First-principles data

## Bi2Sb2Se3Te2S (Pm)
PBEsol+D3(BJ) results
remark: doubtful: the gap is so narrow that the bands may be inverted
m_h* (harmonic average over directions): 0.122 m_e

## Ga2Al3P2As3 (Imm2)
PBE+D3(BJ) results
m_h* (harmonic average over directions): 0.340 m_e

## ZrTiSi2O8 (Pm)
DFT (LDA) results
remark: doubtful
m_h* (harmonic average over directions): 2.030 m_e

## Cs2SnCl2I4 (I4/mmm)
DFT-PBEsol results
remark: doubtful
m_h* (harmonic average over directions): 0.703 m_e

## GeCrTe3 (R-3), two-dimensional structure, 2 monolayers
rev-vdW-DF2 results
remark: doubtful: the gap is so narrow that the bands may be inverted
m_h* (harmonic average over directions): 0.206 m_e

## Al2Ga2SbAs3 (Cmm2)
DFT-r2SCAN results
m_h* (harmonic average over directions): 0.169 m_e
Voigt–Reuss–Hill shear modulus: 41.95 GPa
aggregate Young's modulus Y (VRH): 104.4 GPa
excess enthalpy over a mechanical mixture of P-43m Al4SbAs3 and P-43m Ga4SbAs3: 3.677 meV/atom
Poisson's ratio (Hill): 0.244
Vickers hardness (empirical model): 6.334 GPa

## Mg2CdZnO4 (R3m)
PBE+D3(BJ) results
m_h* (harmonic average over directions): 1.180 m_e

## Na4SiGeO6 (Cm)
DFT-PBEsol results
m_h* (harmonic average over directions): 3.683 m_e
Voigt–Reuss–Hill shear modulus: 31.21 GPa
aggregate Young's modulus Y (VRH): 79.93 GPa
max. Γ phonon freq. (computed cell): 987.8 cm^-1
excess enthalpy over a mechanical mixture of Cmc21 Na2SiO3 and Cmc21 Na2GeO3: 2.96 meV/atom
Poisson's ratio (Hill): 0.281

## ordered GeS0.5Se0.5 (P2_1/m)
WC results
m_h* (harmonic average over directions): 0.467 m_e

## In5P4As (Imm2)
DFT-PBE results
remark: doubtful: the gap is so narrow that the bands may be inverted
m_h* (harmonic average over directions): 0.057 m_e

## Sn3SSe5 (P31m)
r2SCAN+rVV10 results
m_h* (harmonic average over directions): 1.071 m_e

## YLu3O6 (Cm)
DFT-r2SCAN results
m_h* (harmonic average over directions): 0.963 m_e
max. Γ phonon freq. (computed cell): 621.4 cm^-1
excess enthalpy over a mechanical mixture of P-3m1 Y2O3 and P-3m1 Lu2O3: 1.812 meV/atom